DFT results

Formula	System	Method	Remark	Result
bare AlN(10-10)	C atom (bonded to 2 H and C, and to Al of the surface) of intact adsorbed C2H4, coverage 1.08 per nm²	PBEsol ΔSCF on r²SCAN+rVV10 geometries	not checked against measurements	BE(C 1s) − BE(C 1s, C bonded to 2 H and C in C2H4 gas) -2.87 eV
clean Mo(110)	C atom (bonded to H, 2 C and Mg; one of 2 alike) of intact adsorbed MgCp2, coverage 0.89 per nm²	PBEsol ΔSCF on r²SCAN+rVV10 geometries	not checked against measurements; partly dissociated, with a bond stretched by over 18%	core-level C 1s binding-energy shift (relative to C bonded to H, 2 C and Mg in gaseous MgCp2, after adding the adsorbate-free surface's work function) -1.02 eV
dehydrated a-SiO2 (strained, exposed Si sites, 1.4 free OH nm⁻²)	C atom (bonded to 3 H and C) of intact adsorbed EtSH, coverage 0.69 per nm²	HSE06 ΔSCF on r²SCAN+rVV10 geometries	not checked against measurements; one small patch, and a learned potential made the glass; the surface is metastable, as it has a lower form; at best metastable, as a reacted form is lower	C 1s binding energy shift relative to C bonded to 3 H and C in gas-phase ethanethiol 0.45 eV
O-covered Ir(111) (0.25 ML, fcc sites, 2×2)	C atom (bonded to 3 H and N; one of 8 alike) of intact adsorbed Ti(NMe2)4, coverage 0.98 per nm²	RPBE ΔSCF on r²SCAN+rVV10 geometries	not checked against measurements; partly dissociated, with a bond stretched by over 18%	C 1s core-level shift (CLS) from C bonded to 3 H and one N in an isolated TDMAT molecule, referred to the vacuum level by adding the adsorbate-free slab's work function -0.64 eV
TaN(100) (cubic, clean, distorted)	C atom (bonded to H and 2 C, and to Ta of the surface; C-C 1.44 to 1.52 Å, C-surface Ta 2.37 Å; one of 4 alike) of intact adsorbed aniline, coverage 0.65 per nm²	RPBE ΔSCF on r²SCAN+rVV10 geometries	not checked against measurements; the thin slab distorts; the surface is metastable, as it has a lower form; the slab is probably too thin, so it may be 0.4 eV off	C 1s binding energy plus the adsorbate-free surface's work function, relative to the binding energy of C bonded to H and 2 C in aniline vapor with heavy neighbors 1.39 and 1.40 Å away -2.22 eV
bare α-Al2O3(0001)	C atom (bonded to 3 H and Pt; one of 3 alike) of intact adsorbed Pt(MeCp)Me3, coverage 0.73 per nm²	r²SCAN ΔSCF on r²SCAN+rVV10 geometries	not checked against measurements	core-level C 1s binding-energy shift (relative to C bonded to 3 H and Pt in gaseous Pt(MeCp)Me3) 0.15 eV; initial-state part of the C 1s shift (relative to C bonded to 3 H and Pt in gaseous Pt(MeCp)Me3) 0.83 eV; final-state (screening) part of the C 1s shift (relative to C bonded to 3 H and Pt in gaseous Pt(MeCp)Me3) -0.68 eV
clean W(110)	C atom (bonded to H and 2 C, and to 2 W of the surface; one of 2 alike) of intact adsorbed (2,4-dimethylpentadienyl)(ethylcyclopentadienyl)ruthenium, coverage 0.88 per nm²	RPBE ΔSCF on r²SCAN+rVV10 geometries	not checked against measurements; partly dissociated, with a bond stretched by over 18%	core-level C 1s binding-energy shift (relative to C bonded to H, 2 C and Ru in gaseous Ru(EtCp)(dmpd), 1.43, 1.43 and 2.19 Å from its heavy neighbours, after adding the adsorbate-free surface's work function) -0.71 eV
bare RuAl (110) substrate	C atom (in CH3; bonded to 3 H, and to Al and 2 Ru of the surface) of reacted GaMe3 (split into CH3Ga (on Ru), CH3 (on Ru) and CH3 (on Al and Ru)), coverage 1.00 per nm²	RPBE ΔSCF on r²SCAN+rVV10 geometries	not checked against measurements; other products may be lower	ΔBE(C 1s) vs. C bonded to 3 H and Ga in GaMe3(g) (adsorbate-free surface work function added) -0.76 eV
bare NiAl (110) substrate	C atom (bonded to 3 F, and to Al of the surface) of intact adsorbed CF3, coverage 1.08 per nm²	PBEsol ΔSCF on r²SCAN+rVV10 geometries	not checked against measurements; at best metastable, as a reacted form is lower	E_B(C 1s) + Φ(adsorbate-free surface) − E_B(C 1s of C bonded to 4 H in gas-phase CH4) 2.99 eV
bare Ru(0001)	C atom (in C3H9Si; bonded to 3 H and Si, and to Ru of the surface; one of 2 alike) of reacted SiHMe3 (split into C3H9Si (on Ru) and H (on Ru)), coverage 0.99 per nm²	r²SCAN ΔSCF on r²SCAN+rVV10 geometries	not checked against measurements; other products may be lower	core-level C 1s binding-energy shift (relative to C bonded to 3 H and Si in gaseous SiHMe3, after adding the adsorbate-free surface's work function) -1.26 eV; initial-state part of the C 1s shift (relative to C bonded to 3 H and Si in gaseous SiHMe3, after adding the adsorbate-free surface's work function) 1.67 eV; final-state (screening) part of the C 1s shift (relative to C bonded to 3 H and Si in gaseous SiHMe3, after adding the adsorbate-free surface's work function) -2.93 eV
bare TiN(100)	C atom (bonded to H, O and 2 C) of intact adsorbed iPrOH, coverage 0.86 per nm²	RPBE ΔSCF on r²SCAN+rVV10 geometries	not checked against measurements; the hole is probably overscreened in this small cell	core-level C 1s binding-energy shift (relative to C bonded to H, O and 2 C in gaseous iPrOH, after adding the adsorbate-free surface's work function) -1.61 eV
4H-SiC	oxygen at an interstitial site complexed with hydrogen at an interstitial site, 4H polytype, charge -1, atom: C with 1 O at 1.41 Å and 3 Si at 1.85 to 1.86 Å, 1.4 Å from the defect	r²SCAN ΔSCF	such values missed their lab check	C 1s binding energy shift with respect to the corresponding site in the pristine bulk 0.63 eV; C 1s binding energy minus its site-averaged value in the defect-free lattice 0.65 eV; initial-state C 1s binding-energy shift with respect to the corresponding site in the pristine crystal 0.42 eV; final-state relaxation contribution to the C 1s BE shift from the perfect-lattice value at the same site 0.21 eV